* WSi2N4 in P6_3/mmc, interstitial H atom (H_{i}): the study of a defect (r²SCAN+rVV10, against HSE06's band edges) energy of formation of the defect with the Fermi energy at the gap centre, in the growth limit that favours it 2.08 eV
* andalusite (Al2SiO5), interstitial Cu atom (Cu_{i}): the study of a defect (r²SCAN, against HSE06's band edges) energy of formation of the defect with the Fermi energy at the gap centre, in the growth limit that favours it 2.34 eV, E_f(Cu_i) at EF = E_VBM + Eg/2 with μ_Cu at its elemental value 2.34 eV
* fergusonite yttrium niobate in C2/c, interstitial Cl atom (Cl_{i}): the study of a defect (r²SCAN, against HSE06's band edges) energy of formation of the defect with the Fermi energy at the gap centre, in the growth limit that favours it 5.12 eV, E_f(Cl_i) at EF = E_VBM + Eg/2 with μ_Cl at its elemental value 3.92 eV
* NaGaGeO4 in R3, interstitial H atom (H_{i}): the study of a defect (r²SCAN, against HSE06's band edges, with one trapped carrier's self-interaction removed) energy of formation of the defect with the Fermi energy at the gap centre, in the growth limit that favours it 0.04 eV
* Tl2CdSiS4 in I-42m, substitutional P impurity at the S site (P_{S}): the study of a defect (r²SCAN, against HSE06's band edges, with one trapped carrier's self-interaction removed) energy of formation of the defect with the Fermi energy at the gap centre, in the growth limit that favours it 1.26 eV
* strontium selenogallate in Fddd, substitutional As impurity at the Se site (As_{Se}): the study of a defect (r²SCAN, against HSE06's band edges) energy of formation of the defect with the Fermi energy at the gap centre, in the growth limit that favours it 1.11 eV
* KPdNb3O9 in Pnc2, substitutional N impurity at the O site (N_{O}): the study of a defect (r²SCAN, against HSE06's band edges) energy of formation of the defect with the Fermi energy at the gap centre, in the growth limit that favours it 3.81 eV
* copper(I) tetrabromoaluminate in Pnma, substitutional Se impurity at the Br site (Se_{Br}): the study of a defect (r²SCAN+rVV10, against HSE06's band edges) energy of formation of the defect with the Fermi energy at the gap centre, in the growth limit that favours it 1.09 eV
* LiCu5Nb2S8 in I-4m2, substitutional Zr impurity at the Nb site (Zr_{Nb}): the study of a defect (r²SCAN, against HSE06's band edges) energy of formation of the defect with the Fermi energy at the gap centre, in the growth limit that favours it 1.56 eV
* LiAgGaAlS4 in I-4, substitutional P impurity at the S site (P_{S}): the study of a defect (r²SCAN, against HSE06's band edges, with one trapped carrier's self-interaction removed) energy of formation of the defect with the Fermi energy at the gap centre, in the growth limit that favours it 1.49 eV
* BeInAl2AsSe3S in P1, substitutional N impurity at the Se site (N_{Se}): the study of a defect (r²SCAN, against HSE06's band edges, with one trapped carrier's self-interaction removed) energy of formation of the defect with the Fermi energy at the gap centre, in the growth limit that favours it 2.12 eV
* GaAl7Sb8 in P3m1, interstitial H: the study of a defect (r²SCAN, against HSE06's band edges) energy of formation of the defect with the Fermi energy at the gap centre, in the growth limit that favours it 1.79 eV